First-principles data

Formula; Space group; System; Theory; Result
monoclinic CuTaO3 (copper tantalum oxide); No. 12; S(O) center (next to 1 Cu and 2 Ta), 4.17% S doping; HSE06; "lattice constant a 9.678 Å; lattice constant b 8.525 Å; lattice constant c 6.995 Å; mean distance from the doped site to its 3 nearest neighbours 2.362 Å; change in volume per atom 2.011 %"
hexagonal intermetallic Mg2RhSn; No. 194; Au(Rh) center, 1 in every 8 substituted; r2SCAN; "lattice constant a 4.551 Å; lattice constant c 8.636 Å; mean distance from the doped site to its 11 nearest neighbours 2.935 Å; change in volume per atom 0.874 %"
hexagonal Ta4AlC3 (tantalum aluminum carbide); No. 194; Ag(Al) center, 25% Ag doping; r2SCAN; "lattice constant a 3.123 Å; lattice constant c 24.32 Å; mean distance from the doped site to its 12 nearest neighbours 3.058 Å; change in volume per atom 0.486 %"
Ga24Al8AsN27P4; P3m1; -; r2SCAN; "lattice constant a 6.529 Å; lattice constant c 21.52 Å"
rhombohedral intermetallic Sc4PdNi2Zn; No. 166; -; r2SCAN; "lattice constant a 4.571 Å; lattice constant c 22.40 Å; density 5.765 g/cm³; mean distance to the nearest neighbour 2.783 Å; shortest distance between two atoms 2.771 Å"
tetragonal Zn4SSeTe2; No. 115; -; r2SCAN; "lattice constant a 4.127 Å; lattice constant c 11.59 Å; density 5.280 g/cm³; mean distance to the nearest neighbour 2.483 Å; mean distance from Zn to its 4 nearest neighbours 2.525 Å"
zinc-blende BeSe; -; Bi(Be) center, 1 in every 27 substituted; r2SCAN; "lattice constant a 5.224 Å; mean distance from the doped site to its 4 nearest neighbours 2.725 Å; change in volume per atom 3.612 %"
LaRh2B2N; I4/mmm; -; r2SCAN; "lattice constant a 3.901 Å; lattice constant c 9.923 Å; density 8.364 g/cm³; mean distance to the nearest neighbour 1.922 Å; shortest distance between two atoms 1.456 Å"
orthorhombic La2AuCu4Si3 (lanthanum gold copper silicide); No. 21; -; PBEsol; "lattice constant a 5.883 Å; lattice constant b 5.908 Å; lattice constant c 9.884 Å"
tetragonal intermetallic MgAg2Sn; No. 123; Al(Sn) center, 1 in every 8 substituted; r2SCAN; "lattice constant a 4.274 Å; lattice constant c 4.191 Å; mean distance from the doped site to its 12 nearest neighbours 2.930 Å; change in volume per atom -1.231 %"
La4Te2SeS; P2/m; P substituting for Se, 1 in 4; r2SCAN; "lattice constant a 7.581 Å; lattice constant b 4.376 Å; lattice constant c 7.774 Å; mean distance from the doped site to its 6 nearest neighbours 2.944 Å; change in volume per atom -0.191 %"
monoclinic intermetallic Au6In2Sn; No. 12; -; PBEsol; "lattice constant a 4.931 Å; lattice constant b 16.04 Å; lattice constant c 4.929 Å; density 14.80 g/cm³; mean distance to the nearest neighbour 2.815 Å; β of the conventional cell 118.2 °"